Calculated properties

Crystal; Case; Theory; Remark; Highest occupied level of the slab's upper half (relative to vacuum) [eV]; Lowest unoccupied level of the slab's upper half (relative to vacuum) [eV]
Ge(111), with one Cl on each top Ge atom, after adsorbing 14.4 O per nm²; 1.25 nm² cell; r2SCAN+rVV10; "a rebuilt layer, which a real surface needn't reach; this method missed its lab check on level shifts"; -6.37; -4.94
originally unterminated anatase TiO2(001) in which 3.1 oxygen atoms per nm² have each been exchanged for 2 fluorine; 1.28 nm² cell; HSE06//r2SCAN+rVV10; the starting surface has a lower form; -9.71; -5.74
α-quartz SiO2(10-10) with 7.6 vicinal silanols per nm², after replacing 7.6 OH per nm² by F; 1.31 nm² cell; r2SCAN+rVV10; -; -9.54; -2.07
H-saturated diamond(100)-(2×1) (one H per dimer atom) bearing 3.0 adsorbed HF per nm²; 1.01 nm² cell; HSE06//r2SCAN+rVV10; "a rebuilt layer, which a real surface needn't reach; r2SCAN+rVV10 missed its lab check on level shifts"; -5.67; -0.85